LiNO2 (space group Imm2) / MACE-MPA-0+D3(BJ) (machine-learned potential) (remark: without LO-TO splitting) / highest-frequency Γ mode without LO–TO splitting: 1311 cm-1
Ag2TaNbO6 (space group Fm-3m) / PBEsol (remark: without LO-TO splitting) / highest-frequency Γ mode without LO–TO splitting: 944 cm-1
GeGa2Te4 (space group R-3m) / PBEsol / density of states within about 0.2 eV of the Fermi energy: 0.524 states/eV per atom
CoCuAl2 (space group P4/mmm) / LDA / density of states within about 0.2 eV of the Fermi energy: 0.519 states/eV per atom / mean Fermi speed: 4.456 10⁵ m/s / electron spin polarization in an energy window around E_F: 2.40 % / maximum local spin moment: 0.196 μB
Al5InSb6 (space group P31m), (0001) biaxial strain, ε = -2% / HSE06@PBE / computed minimum direct energy gap: 1.807 eV
B3 HfN / PBE (remark: doubtful: it includes the strain energy of another functional's geometry) / total energy with respect to the P63/mmc structure: 221.3 meV per atom
PdCuIn (space group P3m1) / LDA / density of states within about 0.2 eV of the Fermi energy: 0.363 states/eV per atom / mean Fermi speed: 8.346 10⁵ m/s
NbTi3O8 (space group C2/m) / PBEsol / avg. NN distance at the Ti site (6 neighbors): 1.974 Å
ordered ZnS0.5Se0.5 (space group P3m1) / PBE / atomic volume: 21.9 Å^3/atom
MgCd2PAs (space group P3m1), +3.6% uniaxial strain along [11-20] / PBE+D3(BJ) / atomic volume: 21.2 Å^3/atom
CsLuTi2O6 (space group Amm2), pressurized to 1.5 GPa / PBEsol / atomic volume: 12.3 Å^3/atom
SnSi11 (space group R3) / LDA (remark: doubtful: the gap is so narrow that the bands may be inverted) / effective mass of electrons: 0.27 m_0
4H-SnS2 (space group P6_3mc) / HSE06@PBE / computed minimum direct energy gap: 2.348 eV; vs experiment: SnS2 (CdI2 type, P-3m1): smallest direct gap = 2.88 eV (single crystal, forbidden direct transitions, optical absorption)
Co2PdNiAs2 (space group P-62m) / PBE / theoretical density: 9.117 g/cm3 / nearest-neighbor distance averaged over all atoms: 2.390 Å / unit-cell edge length a: 6.487 Å / c: 6.489 Å / avg. NN distance at the Pd site (4 neighbors): 2.455 Å
Fe20B6Sn3 (space group Fm-3m) / PBE / computed k-mesh bandgap (can be wider than the actual bandgap, values under 0.1 eV given as 0): 0.00 eV
In3GaAl2Sb6 (space group P-4m2) / PBE / computed minimum direct energy gap: 0.229 eV